Calculated properties

r²SCAN on r²SCAN+rVV10 geometries run on bare Pd(111) slab, surface Pd atom (bonded to 9 Pd, and to C of the adsorbate; 0.1 Å above the adsorbate-free surface's top heavy atom) beside intact adsorbed hexafluoroacetylacetone (enol), at a coverage of 0.95/nm² finished: ground-state Bader charge of Pd = 0.06 e, Pd Bader charge (core-hole state, incl. hole charge) = 0.24 e
r2SCAN run on hafnium carbide (Fm-3m), Pd_C defect finished: Pd Bader charge = -1.26 e, Pd site moment, m(Pd) = 0 μ_B, Ω_rel = 14.9 Å³, minimum Pd-Hf distance = 2.53 Å